DFT results

reaction Mo((CH3)3CN)2(N(CH3)2)2* + O* → Mo((CH3)3CN)2(CH3NCH2)(N(CH3)2)* + OH* on Mo(321) precovered with 7.8 O per nm², in-plane cell area 1.67 nm² by harmonic transition-state theory on RPBE//rev-vdW-DF2 (remark: the layer rearranges into a higher form than its reference, and a lower one may exist; it may split as it lands; may be too fast, as any rise to the separated fragments isn't counted) → log10 k_fwd (s⁻¹ per site, unit coverages) at 200 °C -5.9, log10 k_fwd (s⁻¹ per site, unit coverages) at 300 °C -2.5, log10 k_fwd (s⁻¹ per site, unit coverages) at 400 °C -0.2
elementary step IrH(PF3)4* → Ir(PF3)4* + H* on NH-covered Ir(111) with 5.6 preadsorbed NH per nm², in-plane cell area 1.61 nm² by harmonic transition-state theory on rev-vdW-DF2 (remark: this method missed its lab check on clean surfaces' barriers; the layer has a lower arrangement that the search missed; the search may have missed a lower arrangement of the layer; may be too fast, as any rise to the separated fragments isn't counted) → log10 of the forward rate coefficient in s⁻¹ at 200 °C 8.2, log10 of the forward rate coefficient in s⁻¹ at 300 °C 9.0, log10 of the forward rate coefficient in s⁻¹ at 400 °C 9.6, log10 of the reactive sticking coefficient at 300 °C, neglecting site blocking by the layer -2.6